Computed values

With rVV10, we obtain for InAlTeO2 (Cm) a mean distance from the O site to its first shell of neighbours of 1.797 Å.